Computed values

Q: What does PET-OMat-S (machine-learned potential) give for Ru2Fe4Co5Ni (I4/mmm) (remark: doubtful: the cell and its end members may not have kept one structure)?
A: The mixing energy relative to RuFe₂Ni₃ and RuFe₂Co₃ in the P4/mmm structure is 16.18 meV/atom.